{"compound": "Ga3B2As5", "space_group": "#119", "method": "GGA-PBEsol", "remark": "without LO-TO splitting", "highest phonon wavenumber at q = 0 (without LO–TO splitting) [cm-1]": 599}
{"compound": "Hg7S5SeTe", "space_group": "#160", "method": "GGA-PBEsol", "formation enthalpy [eV/atom]": -0.08}